The reaction [C6H9]* + RuO4 → [C6H9]O2RuO2* at a full inhibitor layer of 1-hexyne (bound by BuCCH → C6H9* + ½ H2; 5.6 per nm²) on pristine TiN(100) (1.78 nm² of surface per supercell) was studied in rev-vdW-DF2//r2SCAN+rVV10 (remark: not checked against measurements; other bonds change too), where its reaction energy (from the separated reactants to the adsorbed products) equals -5.53 eV.
The reaction Ru(tmm)(CO)3 → Ru(tmm)(CO)2* + CO (Ru(tmm)(CO)3 = tricarbonyl(trimethylenemethane)ruthenium) at a full inhibitor layer of (tert-butyl)(dimethylamino)dimethylsilane (bound by SiMe2(tBu)(NMe2) + H* → SiC6H15* + C2H7N; 0.7 per nm²) on methylated amorphous SiO2 as a model for SiOCH, with 2.8 Si–CH3 nm⁻² and 1.4 OH nm⁻² (A = 1.45 nm², P = 10 Pa) was studied in transition-state theory on r2SCAN+rVV10 (remark: not checked against measurements; a spectator ligand has slipped on or left its metal; from a constrained structure, not a true saddle; one patch of a glass that a learned potential made; the constraint may raise the top; the slab may have a lower form; the true top may be higher; with estimated vibrations), where its log10 of the net rate per site in s⁻¹, ignoring competing reactions (150 °C) equals -23.1, its log10 of the net rate per site in s⁻¹, ignoring competing reactions (250 °C) equals -18.8 and its log10 of the net rate per site in s⁻¹, ignoring competing reactions (350 °C) equals -15.9.
Within transition-state theory on optB88-vdW//r2SCAN+rVV10, the reaction W-[C4H11Si]* + MoCl5 → W-MoCl4* + [C4H11Si]Cl at a full inhibitor layer of butylsilane (bound by SiH3(nBu) → SiC4H11* + ½ H2; 4.7 per nm²) on bare W(110) (1.48 nm² cell, gas at 10 Pa) (remark: not checked against measurements; from a constrained structure, not a true saddle; the adsorbed precursor is ionized, so this holds only at about one per cell; the top is only an upper limit; the top may be a constrained point on the way into the layer; with estimated vibrations) is found to have a Arrhenius activation energy of the reaction from the adsorbed state (400 °C) of 1.23 eV and a log10 of the rate constant of the reaction from the adsorbed state in s⁻¹ (400 °C) of 2.6.
Within HSE06-D3(BJ)//r2SCAN+rVV10, the reaction Ru(tmm)(CO)3 → Ru(tmm)(CO)2* + CO (Ru(tmm)(CO)3 = tricarbonyl(trimethylenemethane)ruthenium) at a full inhibitor layer of butanethiol (bound by BuSH → C4H9S* + H*; 0.8 per nm²) on bare amorphous HfO2 (1.19 nm² cell) (remark: not checked against measurements; one patch of a glass that a learned potential made) is found to have a reaction energy (from the separated reactants to the adsorbed products) of 0.06 eV and a reaction energy (from the separated reactants to the separated products) of 0.50 eV.